| Formula | Case | Method | Remark | Impurity segregation energy from substitutional solution in bulk rhodium, energetically most favourable site (negative if bound) [eV] |
|---|---|---|---|---|
| Ni impurity at the Σ7 (321)[-111] symmetric tilt grain boundary of face-centered cubic Rh | solute coverage of one atom per 0.81 nm² | r2SCAN | this method missed its lab check | -0.23 |